DFT results

An O atom (bonded to 2 In and 2 Zn; 2.95 Å from the defect) at an O vacancy holding one H (charge +1; as H on metal; the missing O was bonded to 2 In and 2 Ga; nearest metals Ga at 1.8 Å, Ga at 2.1 Å, In at 2.5 Å, In at 2.5 Å and Zn at 3.2 Å) in amorphous In-Ga-Zn oxide (In:Ga:Zn = 4:2:3) was studied in r2SCAN (remark: such values missed their lab check; a learned potential made the glass), where its ¹⁷O quadrupole coupling constant (C_Q) equals -2.12 MHz and its ηQ equals 0.56.
Within PBE0-D3(BJ)//ωB97X-D3(BJ), the gas-phase dissociative ionization e⁻ + IrMe2 → IrMe⁺ + CH3 + 2 e⁻ (remark: not checked against measurements) is found to have a 0 K thermochemical threshold energy of 10.90 eV.
Within ωB97M-V//ωB97X-D3(BJ), gaseous Fe(C4H6)(CO)2⁺ (doublet, cation of: (butadiene)dicarbonyliron) (remark: a ground state's spin is unsure) is found to have a relative electronic energy of the quartet state (doublet = 0) of 0.02 eV.
the reaction MeCpH* → (MeCp)* + H* on Ir(211) (MeCpH: 1-methylcyclopentadiene) was studied in rev-vdW-DF2, where its C-H separation at the saddle point for the dissociating bond equals 1.46 angstrom, its imaginary frequency of the transition state (magnitude, rigid slab) equals 674 cm-1, its total net Bader charge of the adsorbed species in the TS geometry equals -0.05 e and its change in forward activation energy on including zero-point energy equals -0.14 eV.
Within PBEsol, LaPtGe [I41md] (r2SCAN structure) is found to have a ρ₀λ product along a (constant mean free path approximation) of 20.3 ×10⁻¹⁶ Ω m², a ρ₀λ product along c (constant mean free path approximation) of 27.5 ×10⁻¹⁶ Ω m² and a ρλ (constant λ, from direction-averaged σ) of 22.3 ×10⁻¹⁶ Ω m².
An O atom (neighbours Ga at 1.92 Å (which has 4 O), Zn at 2.16 Å (5 O), In at 2.24 Å (6 O), In at 2.28 Å (6 O); 2.48 Å from the defect) at interstitial H (charge 0; as H on metal; nearest metals Zn at 1.7 Å, In at 2.7 Å, In at 2.9 Å, Zn at 2.9 Å and In at 3.5 Å) in amorphous In-Ga-Zn-O (In:Ga:Zn = 5:1:3) was studied in LAK on r2SCAN geometries (remark: a learned potential made the glass; the structure isn't a minimum in HSE06; this form is never the stable one in HSE06), where its ¹⁷O isotropic hyperfine coupling constant equals -47.8 MHz, its smallest-magnitude principal value of the ¹⁷O hyperfine tensor equals -33.9 MHz, its intermediate-magnitude principal component of the oxygen-17 hyperfine interaction equals -34.2 MHz and its largest-magnitude principal value of the ¹⁷O hyperfine tensor equals -75.2 MHz.
Within CCSD(T)//ωB97X-D3(BJ), the gas-phase dissociative electron attachment e⁻ + AlH2(vinyl) → AlH(vinyl) + H⁻ (remark: not checked against measurements) is found to have a 0 K thermochemical threshold energy of 2.91 eV.
an isolated pair of neutral Sc and Zr atoms (lowest electronic state found, relative to the separate atoms) was studied in scalar-relativistic Hartree-Fock (remark: not checked against measurements), where its interatomic potential at 0.6 Å equals 856.9 eV, its interatomic potential at 0.7 Å equals 522.1 eV, its interatomic potential at 0.8 Å equals 322.8 eV, its interatomic potential at 0.9 Å equals 201.8 eV, its interatomic potential at 1 Å equals 130.6 eV and its interatomic potential at 1.1 Å equals 85.71 eV.
Within r2SCAN+rVV10//rev-vdW-DF2, CH₄ on CH₃-precovered Ru(0001) (6.9 CH₃/nm²) (slab area 1.02 × 10⁻¹⁴ cm² per cell) (remark: the same calculation in rev-vdW-DF2 missed its lab check on clean surfaces) is found to have a ΔE_ads (negative for stable adsorption) of -0.15 eV and a change in adsorption energy relative to the clean surface (positive = weaker binding) of 0.03 eV.
Within PBEsol, diffusion of the Si self-interstitial along the (101) twin boundary in MnP-type NiSi (remark: not checked against measurements) is found to have a [1̄01] migration barrier of 0.21 eV.
substitutional silver on an tungsten site in a-Ta₄₀W₃₅Si₂₅ (site-averaged) was studied in r2SCAN (remark: not checked against measurements; a learned potential made the glass; only 1 site gave a value; sites were chosen for an easy hop of the host's atom), where its Eb(solute–V_W), neighbouring pair, positive for attraction equals 0.19 eV, its ΔE‡ for the hop into a neighboring W vacancy equals 1.90 eV and its excess activation energy of vacancy-mediated hopping over W's own (hop barrier difference less vacancy binding) equals -1.06 eV.
Within HSE06 on r2SCAN geometries, an In atom (bonded to 6 O; 3.65 Å from the defect) at an O vacancy holding one H (charge -1; as H on metal; the missing O was bonded to 1 In, 1 Ga and 2 Zn; nearest metals Ga at 1.7 Å, Zn at 2.0 Å, Zn at 2.4 Å, In at 3.1 Å and Ga at 3.2 Å) in InGaZnO₄ with an amorphous structure (remark: such values missed their lab check, which had only other elements; a learned potential made the glass; it may ionize in a larger cell; metals trap two of the electrons, and in HSE06 such forms are almost never as stable as charge +1) is found to have a C_Q (e²qQ/h) of ¹¹⁵In of 191 MHz.
Within r2SCAN+rVV10, the reaction Zn(C2H5)2(g) → ZnC2H5* + C2H5* (dissociative adsorption; ZnC2H5 goes to the N atom and C2H5 to the Ga atom) at two bonded surface atoms (bare Ga and bare N) on GaN(101̄0) clean surface (slab model with a 1.32 nm² lateral cell) (remark: not checked against measurements) is found to have a reaction energy with the separated reactants as the zero of energy, to the product of -2.77 eV.
An N atom (bonded to 3 H, and to Al of the surface; donating an H bond to N) of intact adsorbed NH3 on clean AlN(101̄0) surface (coverage = 1.08/nm2) was studied in r2SCAN ΔSCF on r2SCAN+rVV10 geometries (remark: not checked against measurements), where its N 1s core-level shift with respect to N bound to 3 H atoms in gaseous NH₃ equals 0.21 eV, its N 1s initial-state shift vs. N bound to 3 H in NH₃(g) equals 2.30 eV and its final-state relaxation contribution to the N 1s chemical shift from nitrogen bonded to 3 hydrogen atoms in the free NH₃ molecule equals -2.09 eV.
The ledge along [11̄0] on the (110)-oriented surface of Al1 Ru1 [Pm3̄m] (unreconstructed single-layer step, vicinal (5 5 1̄) surface, terrace width 14.9 Å, most stable edge termination in PBEsol at mid-range chemical potentials, lowest-coordinated atom 7-fold Al, excess of 0.5 Al atoms per period relative to bulk plus terraces, for the 9-fold coordinated Ru atom (cutoff 3.09 Å)) was studied in PBEsol, where its outward displacement from the bulk position normal to the vicinal surface equals -0.06 angstrom, its mean bond-length relaxation (d − d_bulk)/d_bulk equals -0.7 % and its centre of the occupied d band (εd − EF) equals -1.80 eV.
Within r2SCAN+rVV10, Co(CO)₃(NO) adsorbed on the clean, buckled-dimer Si(100)-p(2×2) surface (adsorbed without dissociation, 0.85/nm²) is found to have a slab deformation energy of 1.71 eV, an energy cost of distorting the adsorbate from its free geometry to its adsorbed geometry of 4.24 eV, an interaction energy of the strained adsorbate and surface in the distortion/interaction analysis of -8.48 eV and a ΔEc,nl on adsorption (nonlocal dispersion term) of -0.41 eV.
Within ωB97X-D3(BJ), gaseous Rh(OAc)3 (name: tris(acetato)rhodium) is found to have a distance between the central Rh atom and a coordinating O atom of 2.045 angstrom, a smallest O–Rh–O bond angle of 64 deg and a θ_max(O–Rh–O) of 165 deg.
Within transition-state theory on HSE06-D3(BJ)//r2SCAN+rVV10, the reaction O-[C4H12NSi]* + Hf(MeCp)2Me(OMe) → O-Hf(MeCp)2(OMe)* + [C4H12NSi]Me (Hf(MeCp)2Me(OMe) = methoxo(methyl)bis(methylcyclopentadienyl)hafnium) at a full inhibitor layer of bis(dimethylamino)dimethylsilane (bound by SiMe2(NMe2)2 + H* → SiC4H12N* + C2H7N; 1.7 per nm²), less one molecule per cell, on a-HfO₂ slab with 6.7 surface OH per nm² (1.19 nm² surface unit cell, gas-phase pressure of 10 Pa) (remark: not checked against measurements; an unconfirmed saddle; one patch of a glass that a learned potential made; other bonds change too; with estimated vibrations) is found to have a log10 of the surface reaction rate constant relative to the adsorbed state, k in s⁻¹, T = 250 °C of -21.3.
Within rev-vdW-DF2//r2SCAN+rVV10, the reaction Zr* + F* + Hacac(g) → Zr(acac)* + HF(g) at a top Zr atom (originally bonded to 6 F) on β-ZrF4(100) (1.54 nm² cell) (remark: not checked against measurements) is found to have a reaction energy of ligand uptake of -0.87 eV.
the reactant complex of the gas-phase protolysis MoOF4 + HCOOH → MoO(HCOO)F3 + HF (singlet) was studied in r2SCAN-D4//ωB97X-D3(BJ) (remark: not checked against measurements), where its relative enthalpy at 298 K (vs. separated reactants) equals -76.5 kJ mol⁻¹.
Interstitial Si in alpha-quartz SiO2 [P3221] (net spin 1 μB at charge +3 and 0 μB at charge +2) was studied in HISS (remark: one charge is never the lowest (negative U); an unsure charge correction; such values missed their lab check), where its vertical photoluminescence energy for electron capture at charge +3 equals 4.98 eV, its vertical defect-to-conduction-band transition energy, initial charge +2 equals 8.84 eV, its classical (Franck-Condon) emission energy for radiative hole capture at charge +2 equals 0.13 eV and its E_abs for hole photoemission to the valence band from q = +3 (vertical) equals 3.99 eV.
Within r2SCAN+rVV10, the 8-formula-unit anatase TiO₂ supercell with 1 Hf substituted for Ti ((101) film coherently strained by 0% in plane, P4̄2m, crystal frame of undistorted anatase) (remark: this method missed its lab check; r2SCAN+rVV10 missed a lab check of how strain shifts anatase's soft mode) is found to have a soft-mode wavenumber along a of 100 cm-1, a soft TO mode frequency for E ∥ b of 100 cm-1, a soft-mode frequency along the c axis of 307 cm-1, a fraction of the a-axis ionic permittivity due to the soft mode of 0.29, a relative contribution of the soft mode to the lattice dielectric constant along b of 0.29 and a soft-mode fraction of the ionic dielectric constant along c of 0.41.
An O atom (bonded to 3 In and 1 Zn at 2.08 to 2.21 Å) in amorphous In-Ga-Zn-O (In:Ga:Zn = 10:1:1) (melt-quench model no. 4, without defects) was studied in r2SCAN with semicore states (remark: such values missed their lab check; a learned potential made the glass), where its ¹⁷O quadrupole coupling constant (C_Q) equals 2.76 MHz.
Within r2SCAN, the Σ75 (7-51)[11-2] symmetric tilt grain boundary in fcc Rh (remark: this method missed its lab check) is found to have an excess energy of the grain boundary per unit area of 1.392 J m-2 and an areal excess volume of 0.27 angstrom.
Within detailed balance with unit sticking on r2SCAN+rVV10//rev-vdW-DF2, SiF₂I₂ adsorbed on Si-terminated TiSi₂(111) (Strukturbericht C54) (remark: the same calculation in rev-vdW-DF2 missed its lab check on binding energies) is found to have a log10 of the desorption rate constant in s⁻¹ at 200 °C of 12.6, a log10 of the desorption rate constant in s⁻¹ at 300 °C of 13.3 and a log10 of the desorption rate constant in s⁻¹ at 400 °C of 13.8.
Within ωB97M-V//r2SCAN+rVV10, AlMe2Cl adsorbed on bare zinc-blende ZnS(110) (coverage 0.82 per nm², intact) (remark: the same calculation in r2SCAN+rVV10 missed its lab check) is found to have an E_ads (vs. ½ [AlMe2Cl]2) of -0.92 eV.
tetragonal (P42/nmc) ZrO₂ co-doped with La on 6.25% and Al on 6.25% of the cation sites, with compensating vacancies on 3.12% of the O sites (no applied stress, one SQS realization with cell contents Zr₂₈La₂Al₂O₆₂) was studied in r2SCAN+rVV10 (remark: the tetragonal cell is distorted, and is tetragonal only on average), where its effective coordination number of La equals 7.5, its average bond distance of La to its bonded neighbors equals 2.464 angstrom, its effective coordination number of Zr equals 6.6, its average bond distance of Zr to its bonded neighbors equals 2.144 angstrom, its effective coordination number of Al equals 4.0 and its average bond distance of Al to its bonded neighbors equals 1.800 angstrom.
An unsupported 2.92-nm-thick nanosheet with (110) faces, made of W [Im3̄m] (13 ML thick) was studied in r2SCAN (remark: this method missed its lab check on elements' work functions), where its workfunction ϕ equals 4.86 eV.
the WF₃ + S⁻ channel of DEA to gaseous WSF₃ was studied in ωB97M-V//ωB97X-D3(BJ) (remark: not checked against measurements; a ground state's spin is unsure), where its 0 K thermochemical threshold energy equals 2.70 eV.
Within transition-state theory on r2SCAN-D4//PBE0-D3(BJ), the gas-phase reaction GaEt → GaH + C2H4 (remark: not checked against measurements; the saddle lies below the separated products) is found to have a decadic logarithm of k∞ in s⁻¹ at a temperature of 200 °C of 2.7, a decadic logarithm of k∞ in s⁻¹ at a temperature of 300 °C of 5.1 and a decadic logarithm of k∞ in s⁻¹ at a temperature of 400 °C of 6.7.
Within HSE06 on r2SCAN+rVV10 geometries, a 3-layer stack of GaSe in AbbA BaaB AbbA stacking (stacking order: bottom → top, anions: uppercase) (remark: not checked against measurements) is found to have a theoretical band gap Eg of 2.25 eV.
Within LAK on r2SCAN geometries, a Zn atom (bonded to 5 O at 2.01 to 2.19 Å) in amorphous In-Ga-Zn-O (In:Ga:Zn = 1:3:2) (melt-quench model no. 5, without defects) (remark: such values missed their lab check; a learned potential made the glass) is found to have a nuclear quadrupole coupling constant C_Q of ⁶⁷Zn of -18.7 MHz.